Computed values

According to r2SCAN+SOC, hole carriers in monoclinic SnNS in P2₁/c has a Seebeck coefficient at 600 K (doping 1e+18 per cm³) of 620 μV/K, a Seebeck coefficient at 600 K (doping 1e+19 per cm³) of 423 μV/K, a Seebeck coefficient at 600 K (doping 1e+20 per cm³) of 230 μV/K and a Seebeck coefficient at 600 K (doping 1e+21 per cm³) of 80 μV/K.